DFT results

Calculations on Cu10Hg4AlGa (Cmmm) with HSE06 yield a calculated VBM–CBM gap of 0.00 eV.
Calculations on the (100) face of BaCdAsF (#129) (10.9 Å thick film) with WC yield an ionization potential (IP) of 3.44 eV.
With r2SCAN, we obtain for the (100) surface of BaPtPdIn2 (P4/nmm) (9.5 Å film) (remark: doubtful: the cells may differ in a second way, such as a distortion that only some of them made, so their differences needn't come from the stated change) an average DOS within approximately ±0.2 eV of the Fermi level of 0.520 states/eV per atom.
With WC, we obtain for a (10-11) film of SiO2 (about 14 Å thick, with Se for the outermost O) an electron affinity of 4.48 eV.
Calculations on the Cd_Zn defect in AgZn4In (#216) (1/16 substitution) with r2SCAN+D3(BJ) (remark: doubtful) yield an average DOS within approximately ±0.4 eV of the Fermi level of 0.255 states/eV per atom.
With r2SCAN, we obtain for Sb substituting for Sn (site 2 of 2) in AgCu5Sn2 (Pmm2) (12.5% Sb) (remark: doubtful: the cells may differ in a second way, such as a distortion that only some of them made, so their differences needn't come from the stated change) a lattice parameter a of 4.309 Å, a unit-cell parameter b of 5.781 Å, a length of lattice vector c of 4.839 Å, an average distance from the dopant site to its 12 nearest neighbors of 2.907 Å and a change in average atomic volume of 0.836 %.
Calculations on the neutral v_Sn defect in Ti2Ni2Sn (#136) (40-atom supercell, elemental reference states) with PBEsol yield a defect formation energy of 3.60 eV.
Calculations on the Ag_Ru defect in RuRhNi2Al4 (#123) (1/4 substitution) with r2SCAN yield a ΔE_sub of 2.03 eV.
Calculations on the (100) surface of Nb7Ru (I4/mmm) (11.4 Å film) with WC (remark: doubtful: it includes the strain energy of another functional's geometry) yield a specific surface energy of 2.49 J m-2.
With r2SCAN+SOC, we obtain for RuSn5Pb3 (P-62m) a cell volume per atom of 26.5 Å3/atom.
With HSE06, we obtain for Ta3B4 (#71) an average DOS within approximately ±0.4 eV of the Fermi level of 0.231 states/eV per atom.
With HSE06, we obtain for Lu3Sc3Al2N (Fmm2) an average DOS within approximately ±0.4 eV of the Fermi level of 0.679 states/eV per atom and an energy relative to the composition-weighted average of Sc6Al2N and Lu6Al2N in their Fm-3m forms of 10.94 meV/atom.
Calculations on the (001) face of PdTeI (#131) (5.6 Å thick film) with PBEsol yield a specific surface energy of 0.27 J m-2.
With PBEsol, we obtain for a neutral N vacancy (next to 4 Ti and 2 Zr) in HfZr3Ti4N4 (Pm) (24-atom cell) an average DOS within approximately ±0.4 eV of the Fermi level of 0.638 states/eV per atom.
With HSE06, we obtain for CaLa2ZrO6 (#14) a lattice parameter a of 5.779 Å, a unit-cell parameter b of 6.002 Å and a length of lattice vector c of 10.16 Å.
With HISS, we obtain for the (101) face of Na2PdH4 (#139) (12.3 Å thick film) a calculated min. direct gap of 4.257 eV.
With r2SCAN, we obtain for the Bi_Ti defect (site 2 of 5) in Ti5V3Al2N6 (#156) (x_Bi = 5%) (remark: doubtful: the result may have an error that comes from the set-up or the analysis) an average distance from the dopant site to its 3 nearest neighbors of 2.696 Å.
Calculations on YScRhPd (#44) with PBEsol yield a polycrystalline transverse sound velocity of 2.095 km/s and a Debye temperature from elastic constants of 266.2 K.
Calculations on the (101) face of Al4Si (#87) (13.5 Å thick film) with HSE06 yield a workfunction of 4.19 eV.
Calculations on Sb substituting for Te in Bi2STeCl2 (P3m1) (25% Sb) with r2SCAN+D3(BJ) yield a lattice parameter a of 4.098 Å.
Calculations on the Au_Zn defect in La6CoZn2 (#189) (1/6 substitution) with HSE12s yield an average DOS within approximately ±0.4 eV of the Fermi level of 1.033 states/eV per atom.
With r2SCAN+D3(BJ)-ATM, we obtain for the (111) face of Pd6Zn2B (#225) (13.7 Å thick film) a specific surface energy of 1.60 J m-2.
Calculations on the Be_Mg defect (next to 1 S and 3 Se) in MgCdSSe (#8) (1/8 substitution) with PET-OMat-S (machine-learned potential) yield a ΔE_sub of 1.14 eV.
Calculations on HfSn2S5Se (#8) with rev-vdW-DF2 yield an average electron effective mass of 0.57 m0.
Calculations on the Hf_Ti defect (next to 9 Pd and 5 Ti) in Ti3Pd5 (#123) (1/12 substitution) with optB88-vdW yield an average DOS within approximately ±0.4 eV of the Fermi level of 0.748 states/eV per atom.
With PBEsol, we obtain for the (001) face of BaSr4Ca8 (#12) (16.4 Å thick film) a specific surface energy of 0.51 J m-2.
Calculations on BaSbSe2F (#14) with r2SCAN+D3(BJ) yield a calculated widest DOS gap near the Fermi level EF of 1.534 eV and a calculated E_gap (HOMO-LUMO) of 1.534 eV.
Calculations on Pb7S2Se2Te3 (#2) with PBEsol (remark: doubtful: it relaxed to a cell whose proportions differ from the given one's by over 8%) yield a polycrystalline transverse sound velocity of 1.865 km/s and a Debye temperature from elastic constants of 199.3 K.
Calculations on the neutral Va_O defect (next to 1 Nb) in NbVO5 (#129) (28-atom supercell, elemental reference states) with HSE06 (remark: doubtful: it includes the strain energy of another functional's geometry) yield a defect formation energy of 4.82 eV.
With HISS, we obtain for the (100) surface of BaAl2Te4 (P4/nbm) (16.9 Å film) a calculated VBM–CBM gap of 2.86 eV.
Calculations on the (11-20) face of Na6AsBi (#187) (5.2 Å thick film) with HSE06 yield a mean nearest-neighbour (NN) spacing of 2.966 Å, a slab thickness between the outermost nuclei of 3.276 Å and a smallest interatomic separation of 2.840 Å.
Calculations on LaC8 (#191) with TM (remark: doubtful: it includes the strain energy of another functional's geometry) yield an enthalpy of formation of -0.10 eV/atom.